| Compound | Symmetry | Method | Density ρ [g cm⁻³] | E_hull (compound itself excluded from the hull) [meV/atom] | E_coh per atom [eV per atom] | Density of states at the Fermi level [per eV per atom] |
|---|---|---|---|---|---|---|
| Ba2NiAs2 | Ccce, No. 68 | r2SCAN | 5.66 | 67 | 3.89 | 0.29 |